Crystal & Case & Theory & Remark & Energy of the adsorbed products relative to the separated reactants [eV] \\
\hline
Si(100) (2×1) reconstructed surface with every dimer atom capped by one H & reaction Si-H* + Ru(chd)(CO)3 → Si-Ru(CO)3(chd·H)* (Ru(chd)(CO)3 = tricarbonyl(1,3-cyclohexadiene)ruthenium), 1.18 nm² of surface per supercell & ωB97M-V//r²SCAN+rVV10 & not checked against measurements & -0.29 \\